We ran optPBE-vdW on PtSeTe (#156) and found that its electronic DOS in a window of about ±0.4 eV centered on the Fermi energy is 0.365 states/eV per atom.